Simulation summary

HoMn2Si2 [I4/mmm] by r2SCAN => bulk modulus 132 GPa
CaAuZn5 [Pnma] by r2SCAN => zz component of the Ca electric-field-gradient tensor in its principal axis system -0.75 ×10²¹ V/m², EFG asymmetry parameter η at the Ca site 0.75, magnitude of e²qQ/h at the Ca site 0.738 MHz, highest zero-field quadrupole resonance frequency of the Ca nuclei 0.149 MHz
Ca10V3O12(PO4)3F2 [P-6] by HSE06 => theoretical minimum direct energy gap 5.54 eV, theoretical band gap with SOC 5.53 eV
VCuZn [I4mm] by r2SCAN => reflectance (λ = 450 nm) 54 %, reflectance (λ = 550 nm) 54 %, reflectance (λ = 633 nm) 52 %, reflectance (λ = 650 nm) 52 %